Simulation summary

Calculations on IrO2⁺ formation from gas-phase IrO2I (e⁻ + IrO2I → IrO2⁺ + I + 2e⁻) with r2SCAN-D4//ωB97X-D3(BJ) (remark: not checked against measurements; includes a large, rough spin-orbit shift) yield a 0 K thermochemical limit for the reaction of 13.25 eV.